First-principles data

r2SCAN+rVV10 run on unsupported 8-cation-layer Hf₀.₅Zr₀.₅O₂ (100) slab cleaved from the tetragonal P42/nmc phase, indexed on a 3.6 × 3.6 × 5.2 Å cell, Hf and Zr in alternate planes, in-plane lattice relaxed, with areas as cut, bare (remark: not checked against measurements; the film left that phase as it relaxed, and what it became depends on the search) finished: effective coordination number in cation layer 1 from the surface, averaged over both faces = 5.9, effective coordination number in cation layer 2 from the surface, averaged over both faces = 6.7, effective coordination number in cation layer 3 from the surface, averaged over both faces = 6.6, effective coordination number in cation layer 4 from the surface, averaged over both faces = 6.6
r2SCAN+rVV10 run on unsupported 6-cation-layer ZrO₂ (001) slab cleaved from the monoclinic P21/c phase, uncovered surfaces (remark: not checked against measurements) finished: effective coordination number in cation layer 1 from the surface, averaged over both faces = 4.8, effective coordination number in cation layer 2 from the surface, averaged over both faces = 6.2, effective coordination number in cation layer 3 from the surface, averaged over both faces = 6.5
r2SCAN+rVV10 run on a free-standing (010) film of 4 cation layers cut from polar orthorhombic (Pca21) HfO2, polar axis c, with 2 × (O replaced by 2 F) on each face per 26 Å² cell (remark: not checked against measurements; it may have no barrier to the lower form; only metastable) finished: ECoN in cation layer 1 (numbered from the side with the higher vacuum level) = 6.2, ECoN in cation layer 2 (numbered from the side with the higher vacuum level) = 6.8, ECoN in cation layer 3 (numbered from the side with the higher vacuum level) = 6.5, ECoN in cation layer 4 (numbered from the side with the higher vacuum level) = 6.7